First-principles data

Formula; Space group; System; Theory; Remark; Result
VMo3; P4/mmm; -; HSE12; -; calculated VBM–CBM gap 0.00 eV
SnTlCsF6; No. 149; -; DFT-r2SCAN; -; conduction-band effective mass 1.06 m_e
Nb2Co; I4/mcm; -; DFT (LDA); -; average DOS within approximately ±0.2 eV of the Fermi level 0.878 states/eV per atom
Cu2CaSi2N; No. 139; -; WC; -; average DOS within approximately ±0.2 eV of the Fermi level 0.271 states/eV per atom
La3FeSn; P4mm; -; AM05; -; atomic volume 27.7 Å³/atom
InAl3N2As2; P3m1; -; HSE12s; without LO-TO splitting; maximum zone-center phonon frequency (no LO-TO splitting) 717 cm⁻¹
PtPb2; Fm-3m; -; SOGGA; -; frequency of the lowest Γ-point optical mode (negative values denote imaginary frequencies) 98.36 cm⁻¹
V2Ir3In; P4/mmm; -; DFT-HSE06; -; frequency of the lowest Γ-point optical mode (negative values denote imaginary frequencies) 57.86 cm⁻¹
Rb2GeAs2; No. 72; -; PET-MAD-S 1.6 (machine-learned potential); -; "Hill-averaged shear modulus G_H 10.37 GPa; VRH Young's modulus 26.63 GPa; Hill-averaged Poisson ratio 0.284; polycrystalline longitudinal elastic wave velocity v_l 2.986 km s⁻¹; transverse elastic wave velocity in the polycrystal 1.639 km s⁻¹; elastic Debye temperature θ_D 168.1 K"
Ga6PAs4Sb; No. 156; -; GFN1-xTB (tight binding); -; frequency of the lowest Γ-point optical mode (negative values denote imaginary frequencies) 27.05 cm⁻¹
ordered BaS0.2Se0.8; No. 71; -; OFR2; -; formation energy per atom -2.23 eV per atom
Sr2Fe2OSe2F2; I4/mmm; at 8 GPa; DFT-HSE06; -; net magnetic moment μ 0.89 Bohr magnetons per atom
PtFe2; No. 65; on the lattice of Fe2Co; EAM (force field); -; frequency of the lowest Γ-point optical mode (negative values denote imaginary frequencies) 77.09 cm⁻¹
Sn8CoFe3; No. 89; -; BEEF-vdW; -; net magnetic moment μ 0.04 Bohr magnetons per atom
Nb2Ta2CN; No. 156; +2% biaxial strain in the (11-20) plane; r2SCAN+SOC; -; atomic volume 14.1 Å³/atom
Zr2Lu3YP6; No. 38; +1.5% biaxial strain in the (010) plane, other dimensions held; DFT-PBEsol; -; "average DOS within approximately ±0.4 eV of the Fermi level 0.271 states/eV per atom; strain energy 8.040 meV/atom; average in-plane normal stress (+ tensile, − compressive) 4.196 GPa"